* 3C-carborundum, neutral fluorine at an interstitial site (F_i), 54-atom host supercell: DFT (LDA) (remark: doubtful: the moment doesn't fit the electron count, so bands are partly filled on this k-mesh) total spin magnetic moment of the cell 0.670 μB, maximum local spin moment 0.013 μB
* Pd6GeSi2 in P3, neutral Si-on-Pd antisite (11-fold site), 27-atom cell: DFT-PBE density of states within about 0.4 eV of the Fermi energy 0.258 states/eV per atom
* Zn4S3Se in P3m1, (11-20) surface, 7.6 Å film: PBE+D3 (remark: doubtful: it includes the strain energy of another functional's geometry) surface energy γ 0.60 J m⁻²
* Cd2Zn3S3Se2(11-20) surface in R3m, 6.0 Å thick film: DFT-PBEsol surface energy γ 0.42 J m⁻²
* Hf2S3Se in Cm: rVV10 (remark: doubtful) effective mass of electrons 0.51 mₑ
* HfZr2TiO8 in I-4: DFT-PBEsol (remark: doubtful) avg. distance from Hf to its 4 NNs 2.033 angstrom
* MgZn4O5(100) surface in C2/m, 17.4 Å thick film: DFT (r2SCAN) mean nearest-neighbor separation 2.031 angstrom, slab thickness between the outermost nuclei 16.32 angstrom, smallest interatomic separation 1.846 angstrom
* TaMoS3Te in P3m1, In substituting for Ta, 1 in 4: r2SCAN+D3(BJ)-ATM ΔE_sub 3.59 eV
* CdZnSe2(010) surface in Pmc21, 7.2 Å thick film: DFT (r2SCAN) electron affinity 3.84 eV
* Sn2GeSi in P3m1, neutral Sn vacancy (next to 1 Ge and 3 Sn), 36-atom cell: DFT-PBE average outward movement of the atoms coordinating the defect site -0.553 angstrom, largest displacement magnitude among host-lattice atoms 0.648 angstrom
* Mg4GeSiO8 in P3m1, neutral magnesium monovacancy (V_Mg) (site 2 of 2), 28-atom host supercell: r2SCAN+D3(BJ) theoretical maximum bandgap in the neighbourhood of the Fermi energy 4.213 eV, theoretical HOMO-LUMO gap 0.000 eV
* Sc3Ta3Ga2N2 in Amm2: PET-OMAD-S (machine-learned potential) bulk modulus B 144 GPa